W5Ti2 (C2/m, #12), under uniaxial strain of +0.8% in the [010] direction / r2SCAN / maximum distance from Ti to its first-shell neighbors: 3.199 Å / average transverse strain: -0.245 %
Ti5Pt (Cmmm), +3% uniaxial strain along [010] / r2SCAN / maximum distance from Ti to its first-shell neighbors: 3.443 Å / average transverse strain: -0.824 %